Calculated properties

[DFT-PBEsol] YPd2Zn (No. 51): volume per atom = 18 Å^3/atom
[DFT (r2SCAN)] calcium nitride (Ca3N2) (No. 164): volume per atom = 17 Å^3/atom
[DFT (LDA)] Mn7Ge (No. 225): net spin moment = 2.3 Bohr magnetons per atom
[hybrid DFT (HSE06)] Ba2SrPbTe4 (No. 10) (remark: doubtful): harmonic mean of the directional hole effective masses = 0.622 m₀
[DFT-PBEsol] magnesium acetylide (MgC2) (No. 139): lowest zone-center optical phonon frequency (negative if imaginary) = 170.1 cm^-1, relative permittivity εr (electronic contribution, averaged over directions) = 4.615, mean long-wavelength refractive index = 2.148, signed birefringence (nε − nω) = 0.377
[DFT-PBEsol] HfMgTi2Sb2 (No. 107) (remark: doubtful: the average over energy may be far from the value at the Fermi level itself, and can even change the other way): density of states within about 0.2 eV of the Fermi energy = 0.898 states/eV per atom
[hybrid DFT (HSE06)] Cu2SiSe3 (No. 9), (010)-plane biaxial strain: +1.5%: calculated minimum vertical band gap = 1.332 eV
[hybrid DFT (HSE06)] CaZrPb2O6 (F-43m): heat of formation = -2.0 eV per atom
[DFT (r2SCAN)] TiNbMoAl2 (No. 2): calculated band gap = 0.0 eV
[MACE-MPA-0 (machine-learned potential)] W2CrMo (No. 123): heat of formation = 0.1 eV per atom
[PET-OMat-S (machine-learned potential)] AgAl2AsSe2 (No. 119): heat of formation = -0.6 eV per atom
[rev-vdW-DF2] WAl2 (No. 181): density of states within about 0.2 eV of the Fermi energy = 0.745 states/eV per atom
[DFT (LDA)] Ge5C7 (No. 8), (001)-plane biaxial strain: -1.2% (remark: doubtful): strain energy = 3.764 meV per atom
[HSE06+D3(BJ)] ZrTeSe2 (No. 6) (remark: doubtful: it includes the strain energy of another functional's geometry): heat of formation = -1.1 eV per atom
[DFT (r2SCAN)] Pb4Sn4SeTe7 (No. 160), at p = 1.5 GPa: volume per atom = 32 Å^3/atom
[hybrid DFT (HSE06)] MgPb3S3Se (No. 160), (0001)-plane biaxial strain: +3%: calculated minimum vertical band gap = 1.085 eV, median ħω of optical transitions = 3.762 eV
[DFT-PBEsol] Li2BaSiO4 (I-42m), +2% biaxial strain in the (100) plane, other dimensions held: strong optical absorption onset E_onset at 10 μm⁻¹ = 5.798 eV, reflectance at 589 nm = 8.939 %, index of refraction at 589 nm = 1.853, imaginary part of the refractive index at 589 nm = 0.000, index of refraction at 193 nm = 2.448, imaginary part of the refractive index at 193 nm = 0.328
[DFT-PBEsol] AgPdAu2In (No. 156): ρ_calc = 12.68 g/cc, average nearest-neighbour interatomic distance = 2.704 Å, cell parameter a = 4.443 Å, c = 5.539 Å, average Ag-site bond length (6 nearest neighbors) = 2.699 Å
[DFT-PBEsol] Ir3Se2Te4 (No. 12), under uniaxial strain of -0.75% in the [100] direction: volume per atom = 22 Å^3/atom
[DFT-PBEsol] AgPAsN (No. 5), C2 configuration, 50% heteroatomic pairs: volume per atom = 16 Å^3/atom
[hybrid DFT (HSE06)] TiRuBr6 (No. 162): calculated band gap = 1.4 eV
[rVV10] C17H15NO4 (No. 1), (001)-plane biaxial strain: -1%: strain component in the direction normal to (001) = 1.556 %
[optPBE-vdW] NbZrSTe3 (P3m1), on the lattice of NbPtSTe3: density of states within about 0.2 eV of the Fermi energy = 0.776 states/eV per atom
[DFT-PBEsol] B20 PtAl (No. 198), under uniaxial strain of +0.5% in the [110] direction: volume per atom = 14 Å^3/atom
[DFT (r2SCAN)] RbCN (Pmmn): effective mass of electrons = 1.18 m₀
[DFT (r2SCAN)] MgHg2Zn2Se5 (I-4m2): calculated minimum vertical band gap = 0.852 eV
[vdW-DF] RuIr (P-3m1), -3% biaxial strain in the (0001) plane, other dimensions held (remark: doubtful: the average over energy may be far from the value at the Fermi level itself, and can even change the other way): density of states within about 0.2 eV of the Fermi energy = 0.928 states/eV per atom
[MACE-MPA-0 (machine-learned potential)] YCdAsO (No. 129), constrained to the YZnAsO lattice: single-crystal elastic constant C44 = 22.19 GPa, Poisson's ratio (Voigt–Reuss–Hill average) = 0.370, longitudinal sound speed in the polycrystalline material = 4.662 km s⁻¹, vt (polycrystal) = 2.118 km s⁻¹, Debye characteristic temperature from elastic data = 274.5 K
[hybrid DFT (HSE06)] CrMnAs2 (No. 31), (100)-plane biaxial strain: -0.5% (remark: doubtful: it relaxed to a cell whose proportions differ from the given one's by over 8%): volume per atom = 18 Å^3/atom
[DFT (r2SCAN)] Sn2Cd3S3Se2 (No. 44): effective mass of electrons = 0.32 m₀
[DFT-PBEsol] TaNbO5 (No. 6), (001)-plane biaxial strain: +1.6% (remark: doubtful): effective mass of electrons = 0.43 m₀
[HISS+SOC] Sr4AuZn3 (No. 25), (001)-plane biaxial strain: -2%: density of states within about 0.2 eV of the Fermi energy = 0.641 states/eV per atom